elementary step WCl6* + Zn* → WCl5* + ZnCl* on W(110); r2SCAN+rVV10//rev-vdW-DF2 (remark: the same calculation in rev-vdW-DF2 missed its lab check; only an estimate, as no saddle converged); activation energy relative to the separately adsorbed reactants 0.08 eV
conversion of Co(CH3C(O)CHC(CH2)O) to Co plus CH3C(O)CHC(CH2)O (all adsorbed) on a CoSi2(111) slab terminated by Si atoms; optB88-vdW//rev-vdW-DF2 (remark: the same calculation in rev-vdW-DF2 missed its lab check; the saddle has no imaginary mode on a rigid slab; the surface itself rearranges; the barrier may be too low, as DFT didn't follow the whole path); E_a from the adsorbed reactant 0.46 eV
gas-phase dissociative electron attachment e⁻ + Zn(SiMe3)2 → Zn(SiMe3) + SiMe3⁻; r2SCAN-D4//ωB97X-D3(BJ) (remark: not checked against measurements); thermodynamic threshold (T = 0 K) 1.83 eV
amorphous InGaZnO4 of low density (5.53 g/cm³), O atom (bonded to 3 Ga; 2.83 Å from the defect) at interstitial H (charge +1; as a hydroxyl; nearest metals Ga at 2.4 Å, In at 2.7 Å, Ga at 2.8 Å, Zn at 2.9 Å and In at 3.5 Å); r2SCAN (remark: such values missed their lab check; a learned potential made the glass); C_Q (e²qQ/h) of ¹⁷O -4.16 MHz; η (EFG) 0.87